First-principles data

Compound; Symmetry; System; Method; Remark; Result
1T-titanium(IV) selenide; P-3m1; neutral vacancy on the Se sublattice (VSe), biaxially strained by -3.6% in the (0001) plane, cell of 27 atoms; r2SCAN+rVV10; -; DOS within ~0.4 eV of EF 0.398 states/eV per atom
Heusler Ru2FeSn; -; neutral antisite Fe on the Ru sublattice (FeRu), 32-atom host supercell; r2SCAN+rVV10; -; "DOS within ~0.4 eV of EF 0.468 states/eV per atom; spin polarisation near the Fermi level 11.98 %; total spin magnetic moment of the cell 36.41 μB; largest on-site spin moment 3.292 μB"
Au3AgIn; P3m1; In-site Zn (ZnIn), 1 out of 6; PBE; doubtful; DOS within ~0.4 eV of EF 0.304 states/eV per atom
Fe2PtNi9; P-3m1; -; PBE; -; "DOS within ~0.4 eV of EF 1.084 states/eV per atom; spin polarisation near the Fermi level -57.04 %; arithmetic mean of the Voigt and Reuss shear moduli 90.93 GPa; VRH Young's modulus 236.6 GPa; elastic stiffness coefficient c11 346.3 GPa; elastic stiffness coefficient c12 136.2 GPa"
orthorhombic platinum monogermanide; -; -; PBEsol; -; DOS within ~0.4 eV of EF 0.269 states/eV per atom
Ga3NPAs; P3m1; P-site Si (SiP), 1 out of 4; LDA; -; DOS within ~0.4 eV of EF 0.139 states/eV per atom
CuGaS2 (copper thiogallate); Cm; S-site I (IS) (next to 3 Cu and 1 Ga), -1% biaxial strain in the (10-10) plane, 1/16 doping; LDA; -; DOS within ~0.4 eV of EF 0.165 states/eV per atom
Ti2CSi; Pmm2; (001) biaxial strain ε∥ = +0.8%, ordered-cell indexing; LDA; -; DOS within ~0.4 eV of EF 0.648 states/eV per atom
Pt2Si3C3Sn2; P3m1; neutral vacancy on the C sublattice (VC) (next to 3 Si), 40-atom host supercell; r2SCAN+SOC; -; DOS within ~0.4 eV of EF 0.280 states/eV per atom
Ti3Ta3Al2C4; P3m1; Ag substituting for Ti (site 3 of 3), 8.33% Ag; PBEsol; -; DOS within ~0.4 eV of EF 0.364 states/eV per atom
delta3-molybdenum mononitride; -; neutral vacancy on the N sublattice (VN) (site 2 of 2), 32-atom host supercell; r2SCAN; -; DOS within ~0.4 eV of EF 0.387 states/eV per atom
Hf4WC5; R-3m; neutral C vacancy (site 2 of 3), 30-atom cell; PBE; -; DOS within ~0.4 eV of EF 0.253 states/eV per atom
NiAl4; R-3m; neutral Ni vacancy, 35-atom cell; PBE; -; DOS within ~0.4 eV of EF 0.394 states/eV per atom
KAu5; P6/mmm; Rb-on-K substitution, 1 out of 6; MS2; -; DOS within ~0.4 eV of EF 0.224 states/eV per atom
InAlCTe; R3m; neutral vacancy on the Te sublattice (VTe), 28-atom host supercell; r2SCAN; -; DOS within ~0.4 eV of EF 0.174 states/eV per atom
ReRu; P3m1; Pt substituting for Ru (site 3 of 5), 20% Pt; revPBE+SOC; -; DOS within ~0.4 eV of EF 0.814 states/eV per atom
NbTi3Si4; Pmmm; neutral antisite Ti on the Nb sublattice (TiNb), (001) biaxial strain ε = +1% (indexed on the ordered crystal's axes), 32 atoms per cell; PBE; -; DOS within ~0.4 eV of EF 0.616 states/eV per atom
AgAl; P-6m2; ε_biaxial = -0.8%, strain plane (0001); PBE; -; DOS within ~0.4 eV of EF 0.271 states/eV per atom
IrPdGe; P31m; As substituting for Ge (next to 3 Ir and 6 Pd), 1 in 9; PBE; -; DOS within ~0.4 eV of EF 0.676 states/eV per atom
NbMoS2Se2; P3m1; neutral vacancy on the Nb sublattice (VNb), 24-atom host supercell; r2SCAN+D3(BJ); -; DOS within ~0.4 eV of EF 0.235 states/eV per atom
TiTaSi4; Amm2; neutral vacancy on the Si sublattice (VSi) (site 2 of 4), 30-atom host supercell; rev-vdW-DF2; -; DOS within ~0.4 eV of EF 0.337 states/eV per atom
TiC (titanium(IV) carbide); P63/mmc; neutral vacancy on the C sublattice (VC), 32-atom host supercell; PBEsol; -; DOS within ~0.4 eV of EF 0.234 states/eV per atom
Zr4C3N; R-3m; neutral vacancy on the C sublattice (VC) (site 2 of 2), 32-atom host supercell; PBEsol; -; DOS within ~0.4 eV of EF 0.239 states/eV per atom
HfTiSi2; Pmn21; -; r2SCAN; -; DOS within ~0.4 eV of EF 0.320 states/eV per atom